Calculated properties

With ωB97X-D3(BJ), we obtain for gaseous RuH(iPr-amd)(CO)2⁻ (doublet, anion of: dicarbonyl(N,N'-diisopropylacetamidinato)hydridoruthenium) a Hirshfeld spin population of the monatomic H ligand on the central Ru of 0.01, a Hirshfeld spin population on the N,N'-diisopropylacetamidinato ligand of 0.11, a lowest Hirshfeld ligand spin population ρ_s(CO) of 0.14 and a highest Hirshfeld spin density on any one CO ligand of 0.19.